DFT results

r²SCAN gives cubic LiHfNiAl(210) surface (F$\bar{4}$3m, no. 216) (spin-unpolarized) a work function of 3.5 eV.